DFT results

methylated a-SiO2 slab modeling SiOCH, bearing 2.8 Si-CH3 groups and 1.4 OH groups per nm², reaction O-[C5H15N2Si]* + Ru(EtCp)2 → O-Ru(EtCp)* + [C5H15N2Si]EtCp (Ru(EtCp)2 = bis(ethylcyclopentadienyl)ruthenium) at a full inhibitor layer of tris(dimethylamino)(methyl)silane (bound by SiMe(NMe2)3 + H* → SiC5H15N2* + C2H7N; 0.7 per nm²), 1.45 nm² surface unit cell by rev-vdW-DF2//r²SCAN+rVV10 (remark: not checked against measurements; from a constrained structure, not a true saddle; one patch of a glass that a learned potential made; the slab may have a lower form) -> transition-state energy (relative to the separated reactants) 3.55 eV, activation barrier (from the adsorbed state) 4.19 eV
amorphous Si3N4 surface with 4.3 NH2 nm⁻² and 4.3 NH nm⁻², reaction Ru(dmbd)(CO)3 → Ru(dmbd)(CO)2* + CO (Ru(dmbd)(CO)3 = tricarbonyl(2,3-dimethylbutadiene)ruthenium) at a full inhibitor layer of butanal (bound by butanal → C4H8O*; 0.9 per nm²), 1.16 nm² surface unit cell by rev-vdW-DF2//r²SCAN+rVV10 (remark: not checked against measurements; from a constrained structure, not a true saddle; its edge-sharing tetrahedra may be unusually reactive; one patch of a glass that a learned potential made; the constraint may raise the top; the slab has a lower form; the true top may be higher) -> transition-state energy (relative to the separated reactants) 1.31 eV, activation barrier (from the adsorbed state) 2.00 eV, shift of the transition-state energy by the inhibitor (inhibited less uninhibited surface, each at its best site) 0.27 eV
non-crystalline HfO2 with 6.7 surface OH groups per square nanometer, reaction O-H* + Ru(tmm)(CO)3 → O-Ru(CO)3(tmm·H)* (Ru(tmm)(CO)3 = tricarbonyl(trimethylenemethane)ruthenium) at a full inhibitor layer of trimethoxy(propyl)silane (bound by Si(nPr)(OMe)3 + H* → SiC5H13O2* + CH4O; 2.5 per nm²), 1.19 nm² surface unit cell by r²SCAN+rVV10 (remark: not checked against measurements; from a constrained structure, not a true saddle; one patch of a glass that a learned potential made) -> transition-state energy (relative to the separated reactants) 3.19 eV, activation barrier (from the adsorbed state) 3.73 eV, shift of the transition-state energy by the inhibitor (inhibited less uninhibited surface, each at its best site) 2.90 eV
bare W(110) slab, reaction [C4H3N]H* + Hf(NMe2)4 → [C4H3N]Hf(NMe2)3* + HNMe2 (Hf(NMe2)4 = tetrakis(dimethylamido)hafnium) at a full inhibitor layer of pyrrole (bound by pyrrole → C4H4N* + ½ H2; 4.7 per nm²), less one molecule per cell,, 1.48 nm² surface unit cell by rev-vdW-DF2//r²SCAN+rVV10 (remark: not checked against measurements) -> transition-state energy (relative to the separated reactants) -0.66 eV, activation barrier (from the adsorbed state) 0.30 eV, reaction energy (from the separated reactants to the adsorbed products) -0.97 eV, reaction energy (from the separated reactants to the separated products) -0.85 eV
clean TiN (100) facet, reaction SiH2I2 → SiH2I* + I* at a full inhibitor layer of butanethiol (bound by BuSH → C4H9S* + ½ H2; 5.6 per nm²), less one molecule per cell,, 1.78 nm² surface unit cell by r²SCAN+rVV10 (remark: not checked against measurements; the reference layer relaxed to a lower form; the top may be a constrained point on the way into the layer) -> transition-state energy (relative to the separated reactants) -0.03 eV
amorphous Al2O3 surface with 7.2 F atoms per nm², reaction MoF6 → MoF5* + F*, 1.11 nm² surface unit cell by r²SCAN+rVV10 (remark: this method missed its lab check on barriers; one patch of a glass that a learned potential made; the slab has a lower form) -> transition-state energy (relative to the separated reactants) -2.06 eV
bare Ru(0001) slab, reaction RuO4 → RuO3* + O* at a full inhibitor layer of ethanethiol (bound by EtSH → C2H5S* + ½ H2; 6.3 per nm²), 1.57 nm² surface unit cell by r²SCAN+rVV10 (remark: not checked against measurements; the inhibitors move aside, over an unknown barrier; the top may be a constrained point on the way into the layer) -> transition-state energy (relative to the separated reactants) -0.44 eV, shift of the transition-state energy by the inhibitor (inhibited less uninhibited surface, each at its best site) 4.82 eV